reaction Ni(Cp)* → Ni(cyclo[CCHCHCHCH])* + H* on Al-terminated Ni2Al3(10-11)
functional: r2SCAN+rVV10//rev-vdW-DF2
remark: the same calculation in rev-vdW-DF2 missed its lab check
activation barrier from the adsorbed reactant: 1.71 eV

hydroxyl-covered hexagonal La<sub>2</sub>O<sub>3</sub>(0001) bearing 10.0 OH groups per square nanometer, Hf atom (bonded to 4 Cl, and to 2 O of the surface) of intact adsorbed HfCl4, surface coverage 0.83 nm⁻²
functional: r2SCAN+rVV10
remark: one of several forms of this termination; the surface is metastable, as it has a lower form; a bond of the surface opens
shortest bond length Hf-Cl: 2.43 Å
longest bond length Hf-Cl: 2.56 Å
shortest bond length Hf-O (to the surface): 1.97 Å
longest bond length Hf-O (to the surface): 2.15 Å
height above the adsorbate-free surface's top heavy atom: 1.1 Å